Calculated properties

r2SCAN+rVV10 run on bare Co(0001), Cl atom (bonded to B, and to Co of the surface; one of 3 alike) of intact adsorbed BCl3, coverage 1.19 per nm² (remark: at best metastable, as a reacted form is lower) finished: Cl-B bond distance = 1.90 Å, interatomic distance of the Cl-Co bond (adsorbate to substrate) = 2.39 Å, height h above the top non-H atom of the adsorbate-free slab = 2.5 Å